Task: estimate the PBE result for LuScO₃ in P3m1, no. 156.
Answer: hole mass (harmonic mean over directions) 0.854 m_e

Q: What does r2SCAN+rVV10 give for KTiO3 in P4mm?
A: The formation energy is -2.5 eV/atom.

Q: What does PBE+D3(BJ) give for W4Se7Te in P3m1?
A: The volume is 20 Å³/atom.

Task: estimate the MACE-MPA-0 (machine-learned potential) result for Ni₃Ag₂Cu₃Al₄ in P3m1, no. 156 (remark: without LO-TO splitting).
Answer: highest zone-center phonon frequency 304 cm-1